First-principles data

* rh-In2O3, uniaxially strained by -3% along [1-100]: BLYP mean electron effective mass 0.16 m_e; vs lab value: unstrained In2O3 (Ia-3): electron mass = 0.3 m_e (crystalline)
* CsK2Au3Sb2 in R-3m: WC hole mass (harmonic mean over directions) 0.333 m_e, shear modulus (Hill average) 11.56 GPa, Young's modulus (Hill average) 29.47 GPa, elastic constant C11 34.00 GPa, elastic constant C12 13.14 GPa
* AgC5N6H3 in P21/c: r2SCAN+rVV10+SOC calculated band gap 1.38 eV
* La8AsP3Sb4 in I4/mmm: PBEsol bulk modulus 65 GPa
* NiCuAl2 in Cmme, #67: HSE06 formation energy -0.40 eV/atom
* CuCN in P6mm, #183, +2.4% equibiaxial strain in (11-20): BLYP (remark: doubtful: it relaxed to a cell whose proportions differ from the given one's by over 8%) hole mass (harmonic mean over directions) 3.284 m_e, energy relative to the unstrained cell 16.55 meV/atom, mean in-plane stress, positive in tension 5.307 GPa
* SrBi2Se6 in P-31m: r2SCAN density of states within about 0.2 eV of the Fermi level 0.476 states/eV per atom
* RuCrCoGa in F-43m, #216: r2SCAN (remark: doubtful) density of states within about 0.2 eV of the Fermi level 0.268 states/eV per atom, mean Fermi velocity 2.393 10⁵ m/s, spin polarisation near the Fermi level 44.12 %, largest spin moment on one atom 1.931 μB
* Cr2Fe in P-3m1, #164: MEAM (force field) energy relative to the Fmmm structure 21.73 meV/atom
* FeSn4 in P4/mcc, #124, +0.5% equibiaxial strain in (001): optB88-vdW density of states within about 0.2 eV of the Fermi level 0.433 states/eV per atom
* HfSeH2 in R3m, #160: HSE06 lattice constant a 3.473 Å, lattice constant c 13.70 Å, density 9.037 g/cm³, mean distance to the nearest neighbour 2.166 Å
* Cd8SeS3Te4 in Pm, #6, under 1 GPa pressure: HSE06 calculated band gap 0.89 eV
* Sn2VReS8 in Imm2: HSE06+D3(BJ) formation energy -0.51 eV/atom
* InSb3Al4N8 in R3m, #160, lattice parameters set to InGa3Al4N8 values: r2SCAN mean distance to the nearest neighbour 1.888 Å, mean distance from the Sb site to its 4 nearest neighbours 2.122 Å
* PbHg3Te4 in P-43m, #215: PBEsol bulk modulus 37 GPa
* Ruddlesden–Popper Li2SrNb2O7 in I4/mmm, #139, +0.5% equibiaxial strain in (001): PBEsol calculated band gap 1.58 eV